Compound & Symmetry & Theory & Result \\
\hline
KPaBr5 & C2/c & r2SCAN+rVV10 & electron density-of-states effective mass 13 m_0; effective density of states at the conduction band edge at 300 K 1.2e+21 cm⁻³; E(next same-spin CB) − E(lowest CB) 0.12 eV; density of states effective mass of holes 27 m_0; effective DOS Nv (T = 300 K) 3.5e+21 cm⁻³; separation of the two highest valence bands in the VBM spin channel 1.99 eV \\
ZnBeSe2 & Pna21 & r²SCAN & electron density-of-states effective mass 0.21 m_0; effective density of states at the conduction band edge at 300 K 2.4e+18 cm⁻³; E_CB2 − E_CB1 0.18 eV; effective hole mass 0.89 m_0; density of states effective mass of holes 1.3 m_0; effective DOS Nv (T = 300 K) 3.7e+19 cm⁻³ \\
YNb3(PO4)6 & R3 & r²SCAN & electron density-of-states effective mass 10 m_0; effective density of states at the conduction band edge at 300 K 8.5e+20 cm⁻³; E_CB2 − E_CB1 0.00 eV; effective hole mass 13 m_0; density of states effective mass of holes 17 m_0; effective DOS Nv (T = 300 K) 1.8e+21 cm⁻³ \\
Y3Ga3Cr2O12 & Ia-3d & r2SCAN+U & electron density-of-states effective mass 0.48 m_0; effective density of states at the conduction band edge at 300 K 8.3e+18 cm⁻³; E(next same-spin CB) − E(lowest CB) 0.14 eV; effective hole mass 7.7 m_0; density of states effective mass of holes 10 m_0; effective DOS Nv (T = 300 K) 7.9e+20 cm⁻³ \\
Tl2AgCuCl4 & I-42m & r2SCAN+rVV10 & electron density-of-states effective mass 0.50 m_0; effective density of states at the conduction band edge at 300 K 8.9e+18 cm⁻³; E_CB2 − E_CB1 1.41 eV; effective hole mass 5.4 m_0; density of states effective mass of holes 7.5 m_0; effective DOS Nv (T = 300 K) 5.1e+20 cm⁻³ \\
Ba7Sn(BO3)6 & R-3 & r²SCAN & electron density-of-states effective mass 0.69 m_0; effective density of states at the conduction band edge at 300 K 1.5e+19 cm⁻³; E_CB2 − E_CB1 1.35 eV; effective hole mass 16 m_0; density of states effective mass of holes 18 m_0; effective DOS Nv (T = 300 K) 1.9e+21 cm⁻³ \\
C24H16O4 & C2 & r2SCAN+rVV10 & electron density-of-states effective mass 4.4 m_0; effective density of states at the conduction band edge at 300 K 2.3e+20 cm⁻³; E_CB2 − E_CB1 0.03 eV; effective hole mass 46 m_0; density of states effective mass of holes 17 m_0; effective DOS Nv (T = 300 K) 1.7e+21 cm⁻³ \\
RbNiIO6 & P312 & r²SCAN & electron density-of-states effective mass 7.5 m_0; effective density of states at the conduction band edge at 300 K 5.1e+20 cm⁻³; E_CB2 − E_CB1 0.31 eV; effective hole mass 7.1 m_0; density of states effective mass of holes 10 m_0; effective DOS Nv (T = 300 K) 8.1e+20 cm⁻³ \\
Ca2MnVO6 & P21/m & r2SCAN+U & electron density-of-states effective mass 3.7 m_0; effective density of states at the conduction band edge at 300 K 1.8e+20 cm⁻³; E(next same-spin CB) − E(lowest CB) 0.04 eV; effective hole mass 4.4 m_0; density of states effective mass of holes 9.5 m_0; effective DOS Nv (T = 300 K) 7.4e+20 cm⁻³ \\
TlAgMnCl6 & P312 & r2SCAN+U+rVV10 & electron density-of-states effective mass 0.30 m_0; effective density of states at the conduction band edge at 300 K 4.2e+18 cm⁻³; E(next same-spin CB) − E(lowest CB) 0.92 eV; effective hole mass 1.5 m_0; density of states effective mass of holes 6.4 m_0; effective DOS Nv (T = 300 K) 4.1e+20 cm⁻³ \\
Cs2Se4S & P-1 & r2SCAN+rVV10 & electron density-of-states effective mass 1.4 m_0; effective density of states at the conduction band edge at 300 K 4e+19 cm⁻³; E_CB2 − E_CB1 0.56 eV; effective hole mass 1.5 m_0; density of states effective mass of holes 3.5 m_0; effective DOS Nv (T = 300 K) 1.7e+20 cm⁻³ \\
Rb5ErHfMo6O24 & R-3c & r²SCAN & electron density-of-states effective mass 6.2 m_0; effective density of states at the conduction band edge at 300 K 3.8e+20 cm⁻³; E_CB2 − E_CB1 0.00 eV; effective hole mass 13 m_0; density of states effective mass of holes 16 m_0; effective DOS Nv (T = 300 K) 1.6e+21 cm⁻³ \\
KLu(SeO4)2 & R-3 & r²SCAN & electron density-of-states effective mass 0.57 m_0; effective density of states at the conduction band edge at 300 K 1.1e+19 cm⁻³; E_CB2 − E_CB1 1.29 eV; effective hole mass 9.0 m_0; density of states effective mass of holes 23 m_0; effective DOS Nv (T = 300 K) 2.7e+21 cm⁻³ \\
rubidium tetrachlorogallate (RbGaCl4) & Pnma & r2SCAN+rVV10 & electron density-of-states effective mass 0.59 m_0; effective density of states at the conduction band edge at 300 K 1.1e+19 cm⁻³; E_CB2 − E_CB1 0.18 eV; effective hole mass 5.3 m_0; density of states effective mass of holes 9.2 m_0; effective DOS Nv (T = 300 K) 7.1e+20 cm⁻³ \\
KGeICl2 & P21/m & r2SCAN+rVV10 & electron density-of-states effective mass 1.4 m_0; effective density of states at the conduction band edge at 300 K 4.2e+19 cm⁻³; E_CB2 − E_CB1 0.24 eV; effective hole mass 0.68 m_0; density of states effective mass of holes 2.4 m_0; effective DOS Nv (T = 300 K) 9.1e+19 cm⁻³ \\
Sr6MnIn(BO3)6 & P-1 & r2SCAN+U & electron density-of-states effective mass 9.2 m_0; effective density of states at the conduction band edge at 300 K 6.9e+20 cm⁻³; E(next same-spin CB) − E(lowest CB) 2.47 eV; energy of the opposite-spin conduction band minimum above the CBM 1.99 eV; effective hole mass 16 m_0; density of states effective mass of holes 6.6 m_0 \\
BiCrF6 & R-3 & r2SCAN+U & electron density-of-states effective mass 1.9 m_0; effective density of states at the conduction band edge at 300 K 6.5e+19 cm⁻³; E(next same-spin CB) − E(lowest CB) 0.28 eV; energy of the opposite-spin conduction band minimum above the CBM 0.77 eV; effective hole mass 3.6 m_0; density of states effective mass of holes 4.6 m_0 \\
BaYMnS4 & P-1 & r²SCAN & electron density-of-states effective mass 3.0 m_0; effective density of states at the conduction band edge at 300 K 1.3e+20 cm⁻³; E(next same-spin CB) − E(lowest CB) 0.13 eV; effective hole mass 4.2 m_0; density of states effective mass of holes 5.6 m_0; effective DOS Nv (T = 300 K) 3.3e+20 cm⁻³ \\
Tl5CrBr8 & Cmmm & r2SCAN+U+rVV10 & electron density-of-states effective mass 9.1 m_0; effective density of states at the conduction band edge at 300 K 6.9e+20 cm⁻³; E(next same-spin CB) − E(lowest CB) 0.02 eV; effective hole mass 1.2 m_0; density of states effective mass of holes 2.3 m_0; effective DOS Nv (T = 300 K) 9e+19 cm⁻³ \\
YNiIO6 & P312 & r²SCAN & electron density-of-states effective mass 0.69 m_0; effective density of states at the conduction band edge at 300 K 1.4e+19 cm⁻³; E(next same-spin CB) − E(lowest CB) 0.51 eV; effective hole mass 7.7 m_0; density of states effective mass of holes 8.5 m_0; effective DOS Nv (T = 300 K) 6.2e+20 cm⁻³ \\
Rb2LiPBr6 & Fm-3m & r2SCAN+rVV10 & electron density-of-states effective mass 1.2 m_0; effective density of states at the conduction band edge at 300 K 3.4e+19 cm⁻³; E_CB2 − E_CB1 1.22 eV; effective hole mass 1.2 m_0; density of states effective mass of holes 4.5 m_0; effective DOS Nv (T = 300 K) 2.4e+20 cm⁻³ \\
Ca2ZnWO6 & C2/m & r²SCAN & electron density-of-states effective mass 4.3 m_0; effective density of states at the conduction band edge at 300 K 2.3e+20 cm⁻³; E_CB2 − E_CB1 0.06 eV; effective hole mass 0.90 m_0; density of states effective mass of holes 1.6 m_0; effective DOS Nv (T = 300 K) 5.3e+19 cm⁻³ \\
magnesium tetrafluoroborate (Mg(BF4)2) & C2/c & r2SCAN+rVV10 & electron density-of-states effective mass 0.66 m_0; effective density of states at the conduction band edge at 300 K 1.3e+19 cm⁻³; E_CB2 − E_CB1 2.55 eV; effective hole mass 33 m_0; density of states effective mass of holes 36 m_0; effective DOS Nv (T = 300 K) 5.4e+21 cm⁻³ \\
ordered MgSe0.75S0.25 & Pm-3m & r²SCAN & electron density-of-states effective mass 0.32 m_0; effective density of states at the conduction band edge at 300 K 4.5e+18 cm⁻³; E_CB2 − E_CB1 0.15 eV; effective hole mass 0.88 m_0; density of states effective mass of holes 3.6 m_0; effective DOS Nv (T = 300 K) 1.7e+20 cm⁻³ \\
Na3BiSiO4(CO3) & P21/m & r²SCAN & electron density-of-states effective mass 2.3 m_0; effective density of states at the conduction band edge at 300 K 8.6e+19 cm⁻³; E_CB2 − E_CB1 0.12 eV; effective hole mass 0.96 m_0; density of states effective mass of holes 3.8 m_0; effective DOS Nv (T = 300 K) 1.9e+20 cm⁻³ \\
AlCl3·6H2O & R-3c & r2SCAN+rVV10 & electron density-of-states effective mass 0.45 m_0; effective density of states at the conduction band edge at 300 K 7.5e+18 cm⁻³; E_CB2 − E_CB1 2.18 eV; effective hole mass 3.9 m_0; density of states effective mass of holes 3.6 m_0; effective DOS Nv (T = 300 K) 1.7e+20 cm⁻³ \\
RbNaPtH6 & P312 & r²SCAN & electron density-of-states effective mass 2.4 m_0; effective density of states at the conduction band edge at 300 K 9.3e+19 cm⁻³; E_CB2 − E_CB1 0.90 eV; effective hole mass 1.9 m_0; density of states effective mass of holes 2.7 m_0; effective DOS Nv (T = 300 K) 1.1e+20 cm⁻³ \\
Fe8O9 & P-1 & r2SCAN+U & electron density-of-states effective mass 23 m_0; effective density of states at the conduction band edge at 300 K 2.8e+21 cm⁻³; E(next same-spin CB) − E(lowest CB) 0.00 eV; effective hole mass 24 m_0; density of states effective mass of holes 12 m_0; effective DOS Nv (T = 300 K) 1e+21 cm⁻³ \\
NiTiF6 & Fm-3m & r2SCAN+U & electron density-of-states effective mass 37 m_0; effective density of states at the conduction band edge at 300 K 5.6e+21 cm⁻³; E(next same-spin CB) − E(lowest CB) 0.00 eV; effective hole mass 12 m_0; density of states effective mass of holes 30 m_0; effective DOS Nv (T = 300 K) 4.1e+21 cm⁻³ \\
NaCuF5 & C2/c & r²SCAN & electron density-of-states effective mass 4.0 m_0; effective density of states at the conduction band edge at 300 K 2e+20 cm⁻³; E(next same-spin CB) − E(lowest CB) 0.10 eV; effective hole mass 0.86 m_0; density of states effective mass of holes 4.8 m_0; effective DOS Nv (T = 300 K) 2.7e+20 cm⁻³ \\
NaAgNpSe3 & Cmcm & r2SCAN+rVV10 & electron density-of-states effective mass 2.9 m_0; effective density of states at the conduction band edge at 300 K 1.3e+20 cm⁻³; E(next same-spin CB) − E(lowest CB) 0.02 eV; effective hole mass 3.3 m_0; density of states effective mass of holes 4.0 m_0; effective DOS Nv (T = 300 K) 2e+20 cm⁻³ \\
AlICl6 & P21 & r2SCAN+rVV10 & electron density-of-states effective mass 9.1 m_0; effective density of states at the conduction band edge at 300 K 6.9e+20 cm⁻³; E_CB2 − E_CB1 0.00 eV; effective hole mass 4.7 m_0; density of states effective mass of holes 4.3 m_0; effective DOS Nv (T = 300 K) 2.2e+20 cm⁻³ \\